Calculated properties

Calculations on the gas-phase reaction SiF4(PH3) → SiF4 + PH3 with PBE0-D3(BJ) (remark: a ligand is only loosely held) yield a Si-P bond distance to the departing ligand in the reactant complex of 3.681 Å, a sum of Wiberg-Mayer bond orders to the leaving ligand of 0.04, an atoms-in-molecules (AIM) charge on the leaving ligand in the reactant of 0.03 e and a non-ZPE-corrected dissociation energy to fragments in their unrelaxed geometries of 10 kJ/mol.